Simulation summary

Within r2SCAN+rVV10 shifted to the HSE06 gap, Rb4HBr2Cl (P2/m) is found to have an onset of direct absorption at 1 per μm of 4.84 eV, a calculated onset above band gap of 0.16 eV, an onset of direct absorption at 10 per μm of 4.99 eV, a direct absorption at 589 nm of 0.00 per μm and an efficiency of an ideal solar cell 0.5 μm thick by direct absorption of 0.0 %.
RhSbS (P213) was studied in DFT (r2SCAN), where its electrons per atom (filled shells, Rh 4d) equals 8.2, its band centre from the valence band top (filled shells, Rh 4d) equals -2.35 eV, its electrons per atom (filled shells, Sb 5s) equals 1.6, its band centre from the valence band top (filled shells, Sb 5s) equals -9.03 eV, its electrons per atom (filled shells, Sb 5p) equals 2.9 and its band centre from the valence band top (filled shells, Sb 5p) equals -3.22 eV.
Within r2SCAN+rVV10, As1 Bi1 Cs2 Sr2 (P4mm, #99) is found to have a hole mass (in the ab plane) of 1.2 m_e and a hole mass (along c) of 2.3 m_e.
Within DFT (r2SCAN), Ag1 O8 Rb3 Se2 (P-3m1, #164) is found to have a volume of 17.5 Å³ per atom.